PuOCl (P4/nmm): theory against experiment

### Formation energy
| source | value | notes |
|---|---|---|
| lab | -223.6 kcal/mol, or -3.232 eV/atom | formation enthalpy, tetragonal |
| lab | -222.8 kcal/mol, or -3.221 eV/atom | formation enthalpy, 298 K |
| lab | -219.7 kcal/mol, or -3.176 eV/atom | formation enthalpy, 298 K |
| r2SCAN+U | -3.19 eV/atom | calculated |
| r²SCAN | -3.134 eV/atom | calculated |

### Lattice constant a
| source | value | notes |
|---|---|---|
| lab | 4.012 Å | tetragonal |
| lab | 4 Å | PbFCl type |
| lab | 4.004 Å | PbFCl type |
| PBEsol | 3.926 Å | calculated |